DFT results

Within r²SCAN+rVV10, NiBi2 (space group C2/m) (remark: without LO-TO splitting) is found to have a highest zone-center phonon of 214 cm-1.

Cu7Si (space group Fm-3m) was studied in r2SCAN (remark: without LO-TO splitting), where its highest zone-center phonon equals 287 cm-1.

ZnSn(BO3)2 (space group R-3) was studied in r2SCAN (remark: without LO-TO splitting), where its highest zone-center phonon equals 1242 cm-1.

KScS2 (space group R-3m) was studied in r2SCAN (remark: without LO-TO splitting), where its highest zone-center phonon equals 336 cm-1.